Formula	Symmetry	Functional	Energy of mixing from Mo and V in the Im-3m structure [meV/atom]
cubic V-Mo compound VMo	No. 221	RPA@r2SCAN	-90.33